DFT results

A neutral gallium interstitial (Gaᵢ) in Ga₂NiS₄ [C2/m] (28-atom supercell) was studied in rev-vdW-DF2 (remark: doubtful: the moment doesn't fit the electron count, so bands are partly filled on this k-mesh), where its total spin magnetic moment of the cell equals 1.273 μB and its maximum site-projected spin moment equals 0.784 μB.
A bismuth dopant on a tin site (Bi_Sn) in SnHfSiGeO₈ [Imm2] (1-in-4 replacement) was studied in DFT (r2SCAN) (remark: doubtful), where its total spin magnetic moment of the cell equals 0.926 μB.
Within DFT-PBEsol, a phosphorus dopant on a silicon site (P_Si) (next to 3 Ge and 1 Si) in SiGe [P3m1] (1-in-12 replacement) (remark: doubtful) is found to have a total spin magnetic moment of the cell of 0.482 μB and a maximum site-projected spin moment of 0.024 μB.
Within DFT (r2SCAN), a neutral lithium-on-zinc antisite defect (Li_Zn) in ZnLiP [F-43m] (24-atom supercell) (remark: doubtful) is found to have a total spin magnetic moment of the cell of 0.407 μB and a maximum site-projected spin moment of 0.031 μB.
Within DFT-PBE, a carbon dopant on a nitrogen site (C_N) (site 2 of 3) in InSc₃N₄ [P4/mmm] (doped at 1 in 16, biaxially strained by -2.4% in the (001) plane) (remark: doubtful: the moment doesn't fit the electron count, so bands are partly filled on this k-mesh) is found to have a total spin magnetic moment of the cell of 0.556 μB and a maximum site-projected spin moment of 0.093 μB.
Within DFT-PBE, a silver dopant on a magnesium site (Ag_Mg) in Zn₃Mg₂O₅ [R-3m] (1-in-8 replacement) is found to have a total spin magnetic moment of the cell of 1 μB and a maximum site-projected spin moment of 0.347 μB.
A lead dopant on a gallium site (Pb_Ga) in AlGaO₃ [R3c] (1-in-8 replacement) was studied in revPBE, where its total spin magnetic moment of the cell equals 0.926 μB and its maximum site-projected spin moment equals 0.216 μB.
Within DFT-PBE, a manganese dopant on a lithium site (Mn_Li) in LiNa₂F₃ [P-3m1] (1-in-4 replacement) (remark: doubtful: the moment doesn't fit the electron count, so bands are partly filled on this k-mesh) is found to have a total spin magnetic moment of the cell of 4.375 μB and a maximum site-projected spin moment of 3.901 μB.
Within DFT (r2SCAN), a neutral antimony vacancy defect (Vac_Sb) in Al₃SbP₂ [Cc] (36-atom supercell) is found to have a total spin magnetic moment of the cell of 0.999 μB and a maximum site-projected spin moment of 0.124 μB.
A chlorine dopant on a selenium site (Cl_Se) in a sheet of MoSSe (12.5% Cl doping) was studied in DFT (r2SCAN), where its total spin magnetic moment of the cell equals 1 μB and its maximum site-projected spin moment equals 0.687 μB.
Within DFT-PBEsol, a neutral nitrogen vacancy defect (Vac_N) in willemite-II Si₃N₄ (28-atom supercell) is found to have a total spin magnetic moment of the cell of 1 μB and a maximum site-projected spin moment of 0.046 μB.
A germanium dopant on an aluminum site (Ge_Al) in wurtzite AlAs [P6₃mc] (1-in-18 replacement) was studied in RPBE (remark: doubtful), where its total spin magnetic moment of the cell equals 0.250 μB and its maximum site-projected spin moment equals 0.037 μB.
A neutral copper vacancy defect (Vac_Cu) in CrCuS₂ [R3m] (28-atom supercell) was studied in DFT (LDA), where its total spin magnetic moment of the cell equals 20.01 μB and its maximum site-projected spin moment equals 2.786 μB.
A neutral zinc vacancy defect (Vac_Zn) (site 1 of 3) in Zn₅Mg₃Te₈ [Pmm2] (32-atom supercell) was studied in DFT-PBEsol (remark: doubtful), where its total spin magnetic moment of the cell equals 0.405 μB and its maximum site-projected spin moment equals 0.046 μB.
Within DFT (r2SCAN), a neutral magnesium-on-tellurium antisite defect (Mg_Te) in HgMgSeTe [R3m] (28-atom supercell) (remark: doubtful) is found to have a total spin magnetic moment of the cell of 0.498 μB and a maximum site-projected spin moment of 0.046 μB.
Within DFT (r2SCAN), a neutral Al vacancy (next to 3 As and 1 P) in Al3PAs2 [Imm2] (54-atom cell) (remark: doubtful: the moment doesn't fit the electron count, so bands are partly filled on this k-mesh) is found to have a total spin magnetic moment of the cell of 1.25 μB and a maximum site-projected spin moment of 0.193 μB.
A nitrogen dopant on an oxygen site (N_O) (site 3 of 4) in Bi₂ScLiO₇ [C2] (14.3% N doping) was studied in DFT (r2SCAN), where its total spin magnetic moment of the cell equals 1 μB and its maximum site-projected spin moment equals 0.411 μB.
A bismuth dopant on a titanium site (Bi_Ti) in TiSiO₄ [C2] (1-in-6 replacement) was studied in DFT-PBEsol, where its total spin magnetic moment of the cell equals 1 μB and its maximum site-projected spin moment equals 0.232 μB.
Within DFT (r2SCAN), a nickel dopant on a lithium site (Ni_Li) in InLiO₂ [I4₁/amd] (doped with 25% nickel and biaxially strained by +1.2% in the (001) plane) (remark: doubtful: the moment doesn't fit the electron count, so bands are partly filled on this k-mesh) is found to have a total spin magnetic moment of the cell of 1.338 μB and a maximum site-projected spin moment of 1.228 μB.
An aluminum dopant on a germanium site (Al_Ge) (site 3 of 3) in Ge₃Si₃N₈ [Pm] (1-in-6 replacement) was studied in DFT-PBE (remark: doubtful: the moment doesn't fit the electron count, so bands are partly filled on this k-mesh), where its total spin magnetic moment of the cell equals 0.750 μB and its maximum site-projected spin moment equals 0.085 μB.
A neutral nickel vacancy defect (Vac_Ni) in O1-NiO₂ (biaxial ε_∥ = -0.5% on (0001), 27 atoms/cell) was studied in DFT (LDA), where its total spin magnetic moment of the cell equals 4 μB and its maximum site-projected spin moment equals 0.595 μB.
Within MS2, a neutral zirconium vacancy defect (Vac_Zr) (site 2 of 2) in a sheet of Zr₃S₄Se₂ (27-atom supercell) (remark: doubtful: the moment doesn't fit the electron count, so bands are partly filled on this k-mesh) is found to have a total spin magnetic moment of the cell of 1.538 μB and a maximum site-projected spin moment of 0.311 μB.
Within DFT-PBE, a neutral phosphorus vacancy defect (Vac_P) in Sr₂BaP₂O₈ [R-3m] (26-atom supercell) is found to have a total spin magnetic moment of the cell of 1 μB and a maximum site-projected spin moment of 0.204 μB.
Within DFT (r2SCAN), a neutral oxygen vacancy defect (Vac_O) (site 1 of 5) in NbTaO₅ [Immm] (42-atom supercell) (remark: doubtful: the moment doesn't fit the electron count, so bands are partly filled on this k-mesh) is found to have a total spin magnetic moment of the cell of 1.359 μB and a maximum site-projected spin moment of 0.119 μB.
Within DFT-PBEsol, a neutral cesium vacancy defect (Vac_Cs) in perovskite CdCsF₃ (40-atom supercell) (remark: doubtful) is found to have a total spin magnetic moment of the cell of 0.229 μB and a maximum site-projected spin moment of 0.008 μB.
A fluorine dopant on an oxygen site (F_O) (4-fold site) in HfRuSr₂O₆ [I4/m] (16.7% F doping) was studied in DFT (LDA), where its total spin magnetic moment of the cell equals 0.896 μB and its maximum site-projected spin moment equals 0.649 μB.
Within rSCAN, a lead dopant on a lithium site (Pb_Li) in VLiO₃ [R-3] (25% Pb doping) is found to have a total spin magnetic moment of the cell of 0.999 μB and a maximum site-projected spin moment of 0.706 μB.
A potassium dopant on a barium site (K_Ba) (site 1 of 2) in Sn₂ZrBa₃O₉ [P4/mmm] (1-in-6 replacement) was studied in DFT-PBEsol (remark: doubtful), where its total spin magnetic moment of the cell equals 0.312 μB and its maximum site-projected spin moment equals 0.020 μB.
Within DFT-PBEsol, a chlorine dopant on an oxygen site (Cl_O) (site 3 of 4) in Ti₃HfO₈ [P2/m] (12.5% Cl doping) is found to have a total spin magnetic moment of the cell of 0.988 μB and a maximum site-projected spin moment of 0.361 μB.
Within vdW-DF-cx, an iron dopant on a gallium site (Fe_Ga) (next to 2 As and 2 Sb) in Ga₃As₂Sb [Imm2] (6.67% Fe doping) (remark: doubtful: the moment doesn't fit the electron count, so bands are partly filled on this k-mesh) is found to have a total spin magnetic moment of the cell of 3.196 μB and a maximum site-projected spin moment of 2.799 μB.
Within DFT-PBE, InZn₇S₈ [P3m1] (middle dopant pair) (remark: doubtful: the moment doesn't fit the electron count, so bands are partly filled on this k-mesh) is found to have a total spin magnetic moment of the cell of 1.106 μB and a maximum site-projected spin moment of 0.164 μB.
A phosphorus dopant on an oxygen site (P_O) in TiSr₂GeO₆ [Fm-3m] (1-in-24 replacement) was studied in DFT-PBEsol, where its total spin magnetic moment of the cell equals 1 μB and its maximum site-projected spin moment equals 0.250 μB.